DFT results

gallium antimonide (GaSb) (space group P63mc), lattice parameters set to InSb values
functional: PET-OMAD-S (machine-learned potential)
lowest zone-center optical phonon frequency (negative if imaginary): 47.90 cm^-1

ordered Zr0.75Ti0.25N (space group R-3m)
functional: DFT-LDA
density of states N(E) averaged over approximately E_F ± 0.2 eV: 0.329 states/eV per atom

FeNbTe4 (space group Pm)
functional: DFT-LDA
density of states N(E) averaged over approximately E_F ± 0.4 eV: 0.686 states/eV per atom

InGaS2, sheet, +0.5% biaxial strain in its plane
functional: RPBE
calculated electronic band gap: 1.57 eV

CaMn4O7 (space group C2/c)
functional: PBE+U
magnetic moment per atom: 1.33 μ_B/atom

zinc-blende Si0.5Ge0.5, under biaxial strain of -1.6% in the (110) plane
functional: PET-MAD-S 1.6 (machine-learned potential)
strain energy: 5.918 meV atom⁻¹
avg. in-plane stress (+ = tension): -2.775 GPa

Ta2CS (space group Amm2), under biaxial strain of +2.4% in the (001) plane
functional: MACE-MPA-0 (machine-learned potential)
strain energy: 9.387 meV atom⁻¹
avg. in-plane stress (+ = tension): 4.157 GPa

GaBP2 (space group P3m1), under biaxial strain of +1.6% in the (0001) plane
functional: PET-OMat-S (machine-learned potential)
lowest zone-center optical phonon frequency (negative if imaginary): 118.5 cm^-1

aluminum arsenide (AlAs), (001) biaxial strain, ε_∥ = -4.5%, ε_⊥ = 0
functional: DFT (PBE)
lowest zone-center optical phonon frequency (negative if imaginary): 380.5 cm^-1
average ε_∞: 9.111
direction-averaged n(0): 3.018
extraordinary minus ordinary refractive index: 0.046
measured: unstrained AlAs (F-43m): refractive index 3.11 (at 633 nm); unstrained AlAs (zincblende, F-43m): electronic permittivity 8.16

Rb2Cu2Cl3Br3 (space group Cm), +2% strain applied along the [100] axis
functional: DFT (PBEsol)
density of states N(E) averaged over approximately E_F ± 0.2 eV: 0.676 states/eV per atom

Au3AgCuIn (space group P-6m2), under 2.5 GPa pressure
functional: DFT (PBE)
density of states N(E) averaged over approximately E_F ± 0.2 eV: 0.293 states/eV per atom

TiMoS5 (space group Pmn21)
functional: DFT (PBE)
remark: doubtful: it includes the strain energy of another functional's geometry
E_f: -0.49 eV atom⁻¹

BVO4 (space group I-4)
functional: DFT (PBEsol)
conduction-band effective mass: 2.64 m₀

Ca2ZrTiO6 (space group P4mm)
functional: MACE-MPA-0 (machine-learned potential)
remark: doubtful: it relaxed to a cell whose proportions differ from the given one's by over 8%
E_f: -3.28 eV atom⁻¹

HfNiSi (space group F-43m), +0.75% uniaxial strain along [001]
functional: DFT (PBE)
calculated electronic band gap: 0.71 eV

TaNbV2O8 (space group P-1), FM ordering
functional: DFT (PBE)
E_f: -2.57 eV atom⁻¹

KInTi2O6 (space group P4/mmm), under 5 GPa pressure
functional: DFT-LDA
calculated electronic band gap: 0.68 eV

Tl3NbS2Se2 (space group Fmm2), under biaxial strain of -1.2% in the (001) plane
functional: DFT (PBEsol)
average volume per atom: 27.9 Å³/atom

δ-vanadium pentoxide (space group C2/c)
functional: DFT (PBE)
avg. NN distance at the V site (6 neighbors): 1.936 angstrom

ordered Hg0.5Zn0.5S (space group P63mc)
functional: r2SCAN meta-GGA
lowest zone-center optical phonon frequency (negative if imaginary): 23.43 cm^-1

Ca2InTaO6 (space group I4/m)
functional: DFT (PBEsol)
average volume per atom: 12.7 Å³/atom

AlMoN2 (space group P-3m1)
functional: DFT (PBEsol)
lattice constant a: 2.825 angstrom
unit-cell parameter c: 5.272 angstrom
crystallographic density D_x: 6.881 g/cm³
mean nearest-neighbor separation: 2.054 angstrom

SrPbZr2O6 (space group P4/mmm)
functional: SevenNet-l3i5 (machine-learned potential)
average volume per atom: 14.9 Å³/atom

ordered Ga0.5Al0.5N (space group R3m), +0.75% strain applied along the [11-20] axis
functional: SevenNet-0+D3(BJ) (machine-learned potential)
strain energy: 0.463 meV atom⁻¹
longitudinal stress in uniaxial tension (+) or compression (−): 1.860 GPa